r²SCAN+rVV10 predicts that Ru(EtCp)2 adsorbed on bare β-Ga2O3(010) (coverage 0.73 per nm², intact) (remark: the surface is metastable, as it has a lower form) has a shortest interfacial C-Ga bond, adsorbate C to substrate Ga of 2.21 angstrom, a maximum adsorption-induced C–C bond length change of 0.039 angstrom, a largest-magnitude change in Ru-C bond length on adsorption (signed) of -0.033 angstrom and a largest-magnitude change in C-H bond length on adsorption (signed) of 0.019 angstrom.
DD-r²SCAN + one-dimensional multiphonon theory with HSE06 coupling predicts that Ge replacing Hf in ordered Hf0.5Zr0.5O2 (Pc) (M_tot = 0 μ_B at q = 0, M_tot = 1 μ_B at q = -1) (remark: one charge is never the lowest (negative U); one vibration describes it poorly; from an extrapolated curve; such values missed their lab check badly, and real capture can be far faster) has a direct multiphonon electron capture cross-section at room temperature, charge state 0 of 2e-15 cm².
RPBE//r²SCAN+rVV10 predicts that the reaction Si2Cl6 → SiCl3* + SiCl3* (dissociative adsorption; SiCl3 = trichlorosilyl) on unpassivated InP(110) surface (A = 1.47 nm² per surface cell) (remark: not checked against measurements) has a reaction energy ΔE, separated reactants → product of -0.04 eV.
HISS + one-dimensional multiphonon theory with HSE06 coupling gives P replacing N neighboring Ca replacing Ga in wurtzite GaN (P63mc) (M_tot = 1 μ_B at q = 0, M_tot = 0 μ_B at q = -1) (remark: the pair isn't bound at some charges; from an extrapolated curve; other routes probably dominate; such values missed their lab check badly, and real capture can be far faster) a direct nonradiative multiphonon hole capture cross section at room temperature, initial charge state -1 of 3.8e-19 cm².
transition-state theory on r²SCAN+rVV10 with PBEsol's prefactor gives a single Al atom adsorbed at an A-type, square-microfaceted step of Zr(0001) (remark: this method missed its lab check on barriers; the slab's magnetism may be an artefact; the prefactor is assumed, and may be tenfold off) an interlayer mass-transport rate per path, exchange mechanism, downward, at 25 °C of 4.2e+08 s⁻¹, an interlayer mass-transport rate per path, exchange mechanism, downward, at 100 °C of 2.6e+09 s⁻¹, an interlayer mass-transport rate per path, exchange mechanism, downward, at 250 °C of 2.1e+10 s⁻¹ and an interlayer mass-transport rate per path, exchange mechanism, downward, at 400 °C of 6.7e+10 s⁻¹.
harmonic transition-state theory on RPBE//rev-vdW-DF2 predicts that CH3(a) → CH2(a) + H(a) on Ti5Si3(0001)-Si/Ti (remark: the program warned about an electronic state) has a 200 °C forward rate constant, log10(k/s⁻¹) of 2.9, a 300 °C forward rate constant, log10(k/s⁻¹) of 4.8, a 400 °C forward rate constant, log10(k/s⁻¹) of 6.1 and a log10 kb (s⁻¹ per site, unit coverages) at 300 °C of -0.7.
r2SCAN predicts that Au_Al substitutional defect at a 90° Shockley partial with Sb core in aluminum antimonide AlSb (F-43m) (Burgers vector 1/6⟨112⟩, line along ⟨110⟩, glide plane (111), core structure: glide set, with the double-period reconstruction, one defect per 17.5 Å of line) has a dNN(Au) at the dislocation core, q = -2 of 2.67 angstrom, a Löwdin charge on Au at the dislocation core in charge state -2 of 0.50 e, a distance r from the core center, most stable site, charge state -2 of 1.4 angstrom and a Voronoi excess volume, before segregation, of its most favourable core site at charge -2 of 2.0 %.
RPBE on r²SCAN geometries gives Be replacing Ta in tantalum silicide TaSi2 (P6222) (remark: not checked against measurements) a solution energy of Be relative to bulk Be and bulk Ta of 3.28 eV.
RPBE-D3//r²SCAN+rVV10 gives EtOH adsorbed on bare InAs(110) (coverage 0.64 per nm², intact) (remark: the same calculation in r2SCAN+rVV10 missed its lab check) an energy of adsorption, negative when adsorption is favorable of -0.74 eV.
RPBE on rescaled r²SCAN geometries predicts that a self-supporting film (orientation (112), thickness 1.09 nm) of niobium phosphide NbP (I41md) (10 atomic layers thick, different top and bottom surfaces, ordered adsorption of O (3.4 atoms/nm²) on the Nb-terminated top only, conduction along [11-1] at 300 K) (remark: not checked against measurements) has a Sharvin conductance per width GSh/W at a Fermi-level offset of -0.2 eV of 1.71 G₀/nm, a Sharvin conductance per width GSh/W at a Fermi-level offset of -0.1 eV of 2.20 G₀/nm, a Sharvin conductance per width GSh/W at a Fermi-level offset of +0.1 eV of 2.08 G₀/nm and a Sharvin conductance per width GSh/W at a Fermi-level offset of +0.2 eV of 2.76 G₀/nm.
HSE06 gives C replacing N neighboring Be replacing B in hexagonal BN (at the measured lattice, charge +1, spin 1/2, about Cs symmetry, nucleus: C with 2 B at 1.53 Å and 1 Be at 1.75 Å, part of the defect, 2.59 Å from the atom with the most spin) an A(¹³C) principal value (smallest in magnitude) of 30.8 MHz, a principal ¹³C hyperfine coupling constant of intermediate magnitude of -48.3 MHz, a largest-magnitude principal component of the carbon-13 HFC tensor of 83.8 MHz and a part of the ¹³C hyperfine constant a_iso due to core-electron spin polarization of 6.98 MHz.
HSE06 on r²SCAN geometries gives an In atom (with a share of the trapped electrons; neighbours O at 2.09, 2.10 and 2.17 Å; nearest metal Zn at 2.82 Å; 4.02 Å from the defect) at interstitial H (charge -1; as a hydroxyl; nearest metals Zn at 2.2 Å, Zn at 2.4 Å, In at 2.5 Å, Zn at 2.7 Å and In at 2.7 Å) in amorphous In-Ga-Zn-O (In:Ga:Zn = 5:1:6) (remark: such values missed their lab check, which had only other elements; a learned potential made the glass; it may ionize in a larger cell; metals trap two of the electrons, and in HSE06 such forms are almost never as stable as charge +1) a quadrupole coupling constant C_Q of ¹¹⁵In of -348 MHz and an electric-field-gradient (EFG) asymmetry η of 0.52.
HSE06 on r²SCAN geometries predicts that an O atom (bonded to 2 In and 2 Ga; 3.62 Å from the defect) at an O vacancy holding one H (charge -1; as H on metal; the missing O was bonded to 3 In and 1 Ga; nearest metals In at 1.6 Å, Ga at 1.7 Å, In at 2.4 Å, In at 2.4 Å and Ga at 3.6 Å) in a-InGaO (In:Ga = 1:1) (remark: such values missed their lab check; a learned potential made the glass; metals trap two of the electrons, and in HSE06 such forms are almost never as stable as charge +1) has an oxygen-17 quadrupolar coupling C_Q of 3.77 MHz.
HSE06 predicts that Ga replacing Al neighboring Cl replacing O in alpha-Al2O3 (R-3c) (charge +2, spin 1/2, about C1 symmetry, nucleus: O with 3 Al at 1.86 to 2.01 Å, with the most spin) has a ¹⁷O principal hyperfine coupling constant (smallest in magnitude) of 44.6 MHz, a ¹⁷O principal hyperfine coupling constant (middle by magnitude) of 45.0 MHz, an oxygen-17 hyperfine interaction tensor eigenvalue farthest from zero of -245 MHz and a core-polarization contribution to the ¹⁷O isotropic hyperfine coupling constant of 81.6 MHz.
PBEsol predicts that the band of the O-H stretch of hydrogen-bonded OH bonded to Si (mixed with the O-H stretch of weakly hydrogen-bonded OH bonded to Hf and Si; the higher in wavenumber of 2 such; one mode per cell) at the reacting site after the step O-HfCl3* + glycol → O-HfCl2(OCH2CH2OH)* + HCl (earlier: HfCl4 binds at O-H and loses Cl as HCl) on α-cristobalite SiO2(101) surface with 4.9 single silanol groups per nm² (in-plane cell area of 1.6 nm²) (remark: another conformer than in r2SCAN+rVV10; the product may have lower forms) has a mean length of the bonds involved in the stretch of 0.985 angstrom.
HSE06 on r²SCAN geometries gives a Zn atom (bonded to 4 O; 3.02 Å from the defect) at interstitial H (charge -1; as H on metal; nearest metals Zn at 1.6 Å, Ga at 2.1 Å, Ga at 2.4 Å, Zn at 3.0 Å and Zn at 3.1 Å) in a-GaZnO (Ga:Zn = 1:1) (remark: such values missed their lab check; a learned potential made the glass; usually not the lowest form at this charge) a nuclear quadrupole coupling constant C_Q of ⁶⁷Zn of 25.7 MHz.
RPBE on r²SCAN geometries gives vacancy-assisted Ag migration in nickel silicide NiSi2 (Fm-3m) (occupying the Si lattice site, associated with a missing Si atom) (remark: not checked against measurements) a solute–vacancy binding energy (positive = attractive) of -0.25 eV.
rev-vdW-DF2//r²SCAN+rVV10 gives the initially bare bixbyite Y2O3(111) surface at an adsorbed HBr coverage of 0.5 nm⁻² (surface area of 1.94 nm² per cell) a vacuum level shift relative to the unmodified surface, referenced to the electrostatic potential deep in the slab of 0.08 eV.
RPBE//r²SCAN+rVV10 predicts that the ligand transfer Cl* + Hacac → acac* + HCl, which hands acac to the added Co atom (originally bonded to 4 Cl) on CoCl2(10-14) with one added CoCl2 unit (1.49 nm² cell) (remark: r2SCAN+rVV10 missed its lab check on barriers; a higher saddle may lie on the way) has an activation energy from the adsorbed state of 0.81 eV, a transition state energy with respect to the separated reactants of 0.39 eV, an ETS − E_products(ads) of 0.39 eV and an overall barrier height with desorption, max(Ej − Ei) for state j after state i of 0.81 eV.
LAK on r²SCAN geometries gives rutile GeO2 (P42/mnm) doped with Sn on 2.08% of the Ge sites (7.5×10²⁰ cm⁻³) (non-SOC calculation, ordered array of neutral impurities, host at its undoped r2SCAN lattice constants) (remark: not checked against measurements) a doping-induced valence band edge shift (aligned at the host cores) of -0.007 eV, a spectral weight retained by the valence band edge of 99 %, a Sn-projected weight of the valence-band edge of 0.0 %, an EC(doped) − EC(undoped) with the host cores aligned of 0.045 eV, a spectral weight PKm(k) of the conduction band edge state of 99 % and a Sn character of the CBM of 1.1 %.
LAK on r²SCAN geometries predicts that Si3Ge (space group P-4m2) in which Be replaces 6.25% of the Ge atoms (7.5×10²⁰ cm⁻³) (ordered alloy, periodically repeated neutral dopants, lattice constants fixed at the undoped r2SCAN values, no SOC) (remark: not checked against measurements) has a distance of EF below the VB edge (undoped host, equal number of holes, jellium countercharge) of 0.419 eV.
HSE06 on r²SCAN geometries predicts that Se-doped AlP (F-43m, 7.6×10²⁰ cm⁻³, 3.12% of P sites substituted) (non-SOC calculation, ordered array of neutral impurities, host at its undoped r2SCAN lattice constants) (remark: not checked against measurements) has a rigid-band Fermi level above the CBM of the pristine host at the same electron density of 0.363 eV and a D(EF) for rigid bands of the pure host at matched electron density of 3.6e+21 per eV per cm³.
HSE06 on r²SCAN geometries predicts that an H atom (of a hydroxyl; nearest O at 1.003 and 1.64 Å; its O has Ga at 1.89 Å (which has 4 O), In at 2.33 Å (6 O), In at 2.35 Å (6 O)) at interstitial H (charge +1; as a hydroxyl; nearest metals Ga at 2.3 Å, In at 2.4 Å, Ga at 2.6 Å, In at 3.0 Å and In at 3.4 Å) in amorphous In-Ga oxide (In:Ga = 2:1) (remark: such values missed their lab check, which had only other elements; a learned potential made the glass) has an electric quadrupole coupling constant C_Q of the ²H nucleus of 0.190 MHz and an electric-field-gradient (EFG) asymmetry η of 0.16.
RPBE on r²SCAN geometries gives vacancy-assisted Y migration in tantalum carbide TaC (Fm-3m) (occupying the Ta lattice site, associated with a missing Ta atom) (remark: the same calculation in r2SCAN missed its lab check) an extrinsic diffusion activation energy (fixed vacancy concentration) of 5.24 eV.
r²SCAN+rVV10 gives Ge replacing Se in orthorhombic Sb2Se3 (4c Wyckoff site, 3 Sb neighbors, mean distance 2.87 Å) a dNN(Ge–Se) at q = +4 of 2.51 angstrom, a Ge off-site displacement, q = +4 of 1.78 angstrom, a dNN(Ge–Se) at q = +2 of 2.45 angstrom, a Ge off-site displacement, q = +2 of 0.63 angstrom, a dNN(Ge–Se) at q = 0 of 2.58 angstrom and a Ge off-site displacement, q = 0 of 0.76 angstrom.
HSE06 ΔSCF on r²SCAN+rVV10 geometries predicts that an N atom (bonded to 3 Si, and to Zr of the surface) of intact adsorbed trisilylamine on hydroxylated monoclinic ZrO2 (-111) facet with 4.5 μ-OH groups per nm² (adsorbate coverage of 0.75 per nm²) (remark: not checked against measurements) has a nitrogen 1s core-electron binding energy shift (ΔCEBE) from N bonded to 3 Si in gaseous SiH3(NSi2H6) of -1.76 eV.
r²SCAN molecular dynamics gives one impact of a neutral 15 eV Ar atom on p(2×2)-reconstructed Si(100) (initially bare, buckled dimers) after an uptake of 13.5 F atoms nm⁻² (0° incidence, line of flight 0.72 Å from F located 1.0 Å above the top and 1.81 Å from Si located 0.2 Å under the top, surface temperature 0 K) (remark: one trajectory, not a mean) a maximum depth d_max of Ar below the topmost host atom (negative above it) of -1.29 angstrom, a projectile–F d_min over the whole run of 1.71 angstrom, a projectile–Si d_min over the whole run of 2.98 angstrom, a maximum E_recoil over all Si atoms of the slab of 4.53 eV and a maximum E_recoil over all F atoms of the slab of 3.27 eV.
detailed balance with unit sticking on RPBE//rev-vdW-DF2 predicts that PH3(ads) on RuAl(110) with Al/Ru termination (remark: the same calculation in rev-vdW-DF2 missed its lab check on binding energies; some starts fell apart, so it may be short-lived) has a log10 of the desorption rate constant in s⁻¹ at 200 °C of 3.3, a log10 of the desorption rate constant in s⁻¹ at 300 °C of 5.3 and a log10 of the desorption rate constant in s⁻¹ at 400 °C of 6.7.
transition-state theory on rev-vdW-DF2//r²SCAN+rVV10 gives the reaction N-H* + SiH2Cl2 → N-SiH2Cl* + HCl (first ligand exchange) on TiN(111) where the next N layer is entirely NH (A = 0.93 nm² per surface cell) (remark: r2SCAN+rVV10 missed its lab check on barriers) a log10 of the rate in s⁻¹ per unoccupied site for gas-phase reactant at 1 Torr crossing the barrier at 100 °C of -2.4, a log10 of the rate in s⁻¹ per unoccupied site for gas-phase reactant at 1 Torr crossing the barrier at 200 °C of -1.7, a log10 of the rate in s⁻¹ per unoccupied site for gas-phase reactant at 1 Torr crossing the barrier at 300 °C of -1.2, a log10 of the rate in s⁻¹ per unoccupied site for gas-phase reactant at 1 Torr crossing the barrier at 400 °C of -0.8, a log k (base 10, s⁻¹) referenced to the adsorbed state, T = 100 °C of 4.9 and a log k (base 10, s⁻¹) referenced to the adsorbed state, T = 200 °C of 6.3.
PBEsol ΔSCF on r²SCAN+rVV10 geometries gives a C atom (bonded to 3 H and Si; C-Si 1.86 Å; one of 5 alike) of intact adsorbed SiMe3(NHSiMe3) on bare amorphous InGaZnO4 (coverage 0.86 per nm²) (remark: not checked against measurements; one small patch, and a learned potential made the glass; a bond of the surface opens) a core-level C 1s binding-energy shift (relative to C bonded to 3 H and Si in gaseous SiMe3(NHSiMe3)) of 0.25 eV.
PW6B95-D3(BJ)//ωB97X-D3(BJ) gives the gas-phase protolysis GeCl2I2 + HI → GeClI3 + HCl a molar reaction enthalpy ΔrH at T = 298 K of -12.5 kJ mol⁻¹.
PBE0-D3(BJ)//ωB97X-D3(BJ) predicts that the gas-phase reaction MoOCl4 + Si(OOH)(OSiH3)3 → Mo(OOSi(OSiH3)3)(OH)Cl4 (second reactant: a molecular model of a hydroperoxide; surface modeled: silica) (remark: not checked against measurements; the new group bends back onto the metal, which a surface may not allow) has a molar reaction enthalpy ΔrH at T = 298 K of 27.2 kJ mol⁻¹.